Calculated properties

According to r2SCAN on r2SCAN+rVV10 geometries, an F atom (bonded to 2 Hf of the surface; F-surface Hf 2.11 to 2.14 Å) of the adsorbed product of the step WF5* → WF4* + F* (earlier: WF6 dissociates at its bond to F) on bare monoclinic HfO2(-111) (coverage 0.76 per nm²) (remark: the product may have lower forms) has a Bader charge of F (ground state) of -0.75 e, a Bader charge of F (with the core hole, counting its charge) of 0.00 e and an adsorbate's gain of Bader electrons with the core hole (which overstates the charge transfer) of 0.23. According to r2SCAN with half a core hole, an O atom (neighbours Zn at 1.97 Å (which has 4 O), Zn at 2.09 Å (5 O), In at 2.10 Å (5 O), In at 2.18 Å (6 O)) in amorphous In-Ga-Zn oxide (In:Ga:Zn = 2:1:2) (defect-free, quenched sample 7, 1 eV broadening, energy scale calibrated to ZnO's measured peak) (remark: such values missed their lab check; a learned potential made the glass) has an onset of the O K-edge absorption (where the cross-section reaches 0.25 Mb) of 531.49 eV, a centroid of the O K-edge absorption (over 528 to 548 eV) of 538.73 eV, a peak energy of the O K-edge absorption (1st of 2 peaks) of 534.9 eV and a peak energy of the O K-edge absorption (2nd of 2 peaks) of 541.7 eV.